We ran full matrix elements in PBEsol, on HSE06's bands on Ca3SnTe4 (P4/mmm) and found that its electron mobility from full matrix elements is 160 cm²/(V s) and its hole mobility from full matrix elements is 250 cm²/(V s).

When SrZn2As2 (P-3m1) is calculated with full matrix elements in PBEsol, on HSE06's bands, the electron mobility from full matrix elements is 330 cm²/(V s).

When AlGeO3 (C2/m) (carriers: electrons) is calculated with full matrix elements in PBEsol, on HSE06's bands, the electron mobility from full matrix elements is 39 cm²/(V s).

We ran full matrix elements in PBEsol, on HSE06's bands on zinc-blende GaAs (F-43m) and found that its electron mobility from full matrix elements is 13000 cm²/(V s) and its hole mobility from full matrix elements is 470 cm²/(V s).

When Al2SbAs (P-4m2) is calculated with full matrix elements in PBEsol, on HSE06's bands, the electron mobility from full matrix elements is 1600 cm²/(V s).

When LiAgGa2Te4 (I-4) is calculated with full matrix elements in PBEsol, on HSE06's bands, the electron mobility from full matrix elements is 870 cm²/(V s).

When BeAl2SiN4 (I-42m) is calculated with full matrix elements in PBEsol, on HSE06's bands, the electron mobility from full matrix elements is 840 cm²/(V s).

We ran full matrix elements in PBEsol, on HSE06's bands on ZnCN2 (zinc cyanamide) (I-42d) (remark: not converged) and found that its electron mobility from full matrix elements is 31 cm²/(V s).

When MgGa2SnN4 (I-42m) is calculated with full matrix elements in PBEsol, on HSE06's bands, the electron mobility from full matrix elements is 1700 cm²/(V s).

When LiBeP (P4/nmm) is calculated with full matrix elements in PBEsol, on HSE06's bands, the electron mobility from full matrix elements is 270 cm²/(V s).

When defect chalcopyrite cadmium gallium telluride (I-4) is calculated with full matrix elements in PBEsol, on HSE06's bands (remark: not converged), the electron mobility from full matrix elements is 940 cm²/(V s).

We ran full matrix elements in PBEsol, on HSE06's bands on BaCdOTe (P6_3mc) and found that its electron mobility from full matrix elements is 190 cm²/(V s) and its hole mobility from full matrix elements is 40 cm²/(V s).